Formula, Symmetry, System, Theory, Remark, Result
3R-MoSSe, No. 160, "free-standing 2D crystal, 3 layers", PBE+D3(BJ), doubtful, IP 5.74 eV
Pt3NiSi4, Cm, -, LDA, doubtful: it includes the strain energy of another functional's geometry, formation energy from the elements -0.69 eV/atom